First-principles data

Calculations on the $\mathrm{O_{C}}$-$\mathrm{Be_{C}}$ complex in cubic diamond (C) (charge state -2, Cs symmetry) with DFT (r2SCAN) yield a ⟨d(O–C)⟩ over 2 C neighbors of the defect O of 1.429 angstrom, a Be-O bond distance at the defect site of 1.589 angstrom and a net μ$_{spin}$ of 0 μ_B.